- Rb2PbU3O12 in R-3m: r2SCAN meta-GGA r2SCAN gap without SOC 2.15 eV
- Ti₂CrGe₆ (titanium chromium germanide) in C222: r2SCAN meta-GGA bulk modulus B0 108 GPa
- intermetallic Rh₄IrIn₅ in P4/mmm: r2SCAN meta-GGA distance between the nearest rhodium and indium atoms 2.77 Å, distance between the nearest iridium and indium atoms 2.80 Å
- ScTiP₂ (scandium titanium phosphide) in R3̄m: r2SCAN meta-GGA avg. Bader charge (Sc) 1.65 e, avg. Bader charge (Ti) 1.58 e, avg. Bader charge (P) -1.62 e